Relaxed structures from a DFT study of the recoil ejection of F from the surface of initially bare amorphous InGaZnO4, then modified (added HF: 1.7 per nm²)

They can include metastable forms, forms that only their symmetry keeps from distorting, and reference structures, such as a clean host or a free molecule. Many lattices were held, and may come from another functional. Learned potentials proposed many of the starting structures, and made any amorphous part.

A slab (2 F, 12 Ga, 8 H, 12 In, 51 O and 12 Zn atoms), relaxed in r2SCAN with the first 49 atoms held:
97
Lattice="10.829 0 0 0.3179 10.7511 0 0 0 26" pbc="T T F"
H 6.159 1.301 2.038
H 9.985 6.903 2
O 6.706 1.677 2.732
H 1.831 8.44 2.737
O 10.09 6.826 2.95
O 8.868 9.608 3.05
H 6.772 5.285 3.134
O 2.513 8.651 3.381
H 3.297 10.146 3.561
Zn 3.717 7.121 3.902
Zn 6.086 3.032 4.03
O 6.423 4.947 3.963
O 2.601 5.678 4.016
In 7.698 0.346 4.124
Zn 0.766 6.134 4.088
Ga 9.493 8.29 4.071
O 3.888 10.652 4.162
O 5.386 7.717 4.442
O 4.489 2.702 5.114
O 0.259 7.92 5.051
O 1.716 3.176 5.243
Zn 1.709 9.127 5.236
Ga 4.83 9.322 5.173
O 7.258 2.042 5.269
In 2.622 1.39 5.402
H 9.552 5.044 5.396
O 10.501 5.272 5.447
O 6.345 10.305 5.376
O 8.415 7.617 5.45
In 3.377 4.463 5.578
In 6.727 6.307 5.645
O 9.246 10.389 5.787
O 0.994 0.127 5.881
O 3.435 8.629 6.243
In 5.629 1.426 6.6
O 8.09 4.944 6.619
O 4.987 5.459 6.582
Ga 10.218 0.599 6.681
O 9.913 2.411 6.734
Zn 8.079 2.971 6.749
In 10.23 7.105 6.838
In 7.68 9.351 6.783
In 0.573 3.853 6.89
O 3.678 0.929 7.12
O 2.184 5.177 7.183
Zn 4.381 7.154 7.381
O 6.287 7.765 7.385
O 6.467 2.804 7.964
Zn 2.419 8.977 7.968
O 0.558 8.512 7.884
O 6.569 0.089 7.988
O 10.413 5.525 8.189
Zn 5.682 4.58 8.316
O 1.508 2.397 8.384
Ga 8.664 5.028 8.43
O 8.743 8.317 8.402
O 9.985 0.341 8.558
Ga 2.937 1.247 8.785
O 3.217 7.325 8.889
Ga 10.226 9.302 9.077
O 8.966 3.383 9.229
In 2.305 5.421 9.23
O 7.14 5.726 9.19
Ga 7.063 7.592 9.225
O 2.828 10.268 9.315
In 6.362 1.26 9.625
O 4.235 4.652 9.638
In 10.7 2.132 9.661
O 4.3 1.756 9.952
O 5.687 8.558 10.128
F 0.934 6.65 10.438
Zn 3.804 8.442 10.387
O 1.088 4.162 10.584
O 6.519 2.976 10.944
Ga 4.703 3.381 10.885
O 10.622 9.562 10.891
Ga 8.277 3.392 10.981
O 7.985 7.842 11.047
Zn 1.908 10.356 11.065
O 7.465 10.745 11.102
O 1.227 1.394 11.19
Zn 9.006 0.152 11.374
O 9.396 1.993 11.413
O 9.014 4.965 11.596
Ga 6.704 9.14 11.582
Ga 10.883 5.23 11.718
O 2.538 8.743 11.796
Zn 0.776 8.089 11.888
In 2.023 2.96 12.134
Ga 8.605 6.67 12.285
O 3.884 3.501 12.486
O 10.438 6.821 12.668
O 0.673 4.175 13.222
O 6.092 9.123 13.259
F 7.514 6.636 13.689
H 6.271 8.259 13.663
H 0.87 4.633 14.048
